gas-phase reaction Cu(acac)(C2Me2) → Cu(acac) + butyne, C2Me2: 2-butyne, acac: acetylacetonato, butyne: 2-butyne by PBE0-D3(BJ) → Cu-C distance to the leaving ligand in the reactant 1.927 Å, total Wiberg-Mayer bond order to the leaving ligand 0.74, Bader charge on the leaving ligand in the reactant -0.04 e, electronic dissociation energy to unrelaxed fragments 223 kJ/mol